Task: estimate the PW91 result for the tantalum vanadium oxide TaVO5 in No. 107.
Answer: energy of formation -2.55 eV per atom

Task: estimate the PBE result for hafnium(IV) carbide (HfC) in No. 156.
Answer: energy of formation 0.01 eV per atom
In the lab, HfC (Fm-3m) shows a formation enthalpy of -52.3 kcal/mol (298 K).

Task: estimate the PBE result for AlGa2PSb2 in No. 156.
Answer: energy of formation -0.19 eV per atom

Task: estimate the PBE result for the calcium tin zirconium oxide CaSnZr2O6 in No. 123.
Answer: energy of formation -2.75 eV per atom

Q: What does WC give for TiGeSi2O8 in Imm2 (remark: doubtful: it includes the strain energy of another functional's geometry)?
A: The energy of formation is -2.51 eV per atom.

Task: estimate the PBEsol result for HgZnSeTe in No. 160.
Answer: energy of formation -0.28 eV per atom

Task: estimate the PBEsol result for the lithium niobium osmium oxide Li2NbOsO6 in No. 148.
Answer: energy of formation -1.99 eV per atom

Task: estimate the optB88-vdW result for the magnesium iridium phosphide MgIrP2 in No. 160 (remark: doubtful: it includes the strain energy of another functional's geometry).
Answer: energy of formation -0.23 eV per atom

Task: estimate the PBEsol result for intermetallic Be2Ru in No. 194.
Answer: energy of formation -0.32 eV per atom

Q: What does PET-OMAD-S (machine-learned potential) give for the gallium indium nitride GaInN2 in No. 166?
A: The energy of formation is 0.04 eV per atom.

Task: estimate the r2SCAN result for Nb2Sn2S3Se5 in P3m1 (remark: doubtful: it includes the strain energy of another functional's geometry).
Answer: energy of formation -0.54 eV per atom

Task: estimate the PET-OMat-S (machine-learned potential) result for tantalum digermanide (TaGe2) in No. 139.
Answer: energy of formation -0.17 eV per atom

Task: estimate the PBE result for dipalladium silicide (Pd2Si) in No. 194.
Answer: energy of formation -0.50 eV per atom
When Pd2Si (P-62m) is measured, the formation enthalpy is -240.2 kJ/mol.

Q: What does r2SCAN+rVV10 give for MoWS3Se in No. 156 (remark: doubtful: it includes the strain energy of another functional's geometry)?
A: The energy of formation is -0.91 eV per atom.

Q: What does LAK give for polar orthorhombic zirconium(IV) oxide (remark: doubtful: it includes the strain energy of another functional's geometry)?
A: The energy of formation is -3.78 eV per atom.
In the lab, ZrO2 (baddeleyite, P21/c) shows a formation enthalpy of -258.2 kcal/mol.

Q: What does SCAN give for Ga2Tl2SeTe3 in No. 28 (remark: doubtful: it includes the strain energy of another functional's geometry)?
A: The energy of formation is -0.41 eV per atom.

Q: What does PBEsol give for yttrium(III) nitride (YN) in No. 129?
A: The energy of formation is -1.39 eV per atom.
Measurements on YN (cubic, Fm-3m) find a formation enthalpy of -299.2 kJ/mol, or -1.551 eV/atom (298 K).

Task: estimate the LDA result for the mercury lead selenide HgPbSe2 in No. 156.
Answer: energy of formation -0.19 eV per atom

Q: What does rSCAN give for intermetallic CdAl in No. 166 (remark: doubtful: it includes the strain energy of another functional's geometry)?
A: The energy of formation is 0.14 eV per atom.

Task: estimate the PBEsol result for BaFe2TiO6 in P4/mmm (remark: doubtful).
Answer: energy of formation -1.81 eV per atom

Task: estimate the PBE+D3(BJ) result for ReWS3Se in No. 156.
Answer: energy of formation -0.59 eV per atom

Task: estimate the PBE+D3(BJ) result for WNbS3Te in No. 6.
Answer: energy of formation -0.82 eV per atom

Task: estimate the PBE result for the palladium nickel boride PdNiB2 in No. 31 (remark: doubtful: it includes the strain energy of another functional's geometry).
Answer: energy of formation -0.07 eV per atom

Task: estimate the vdW-DF-cx result for the copper chromium oxide Cu2CrO4 in No. 15 (remark: doubtful).
Answer: energy of formation -1.22 eV per atom